Calculated properties

Formula, System, Theory, Remark, A_iso(¹¹⁵In) [MHz], Anisotropic ¹¹⁵In hyperfine interaction constant b (A∥ = a + 2b) [MHz]
bixbyite indium oxide, "Br_O, charge +2, spin 1/2, about C1 symmetry, nucleus: In with 6 O at 2.13 to 2.28 Å, 2.28 Å from the atom with the most spin", PBEsol on HSE06 geometries, the isotropic part lacks core polarization, -56.4, -1.59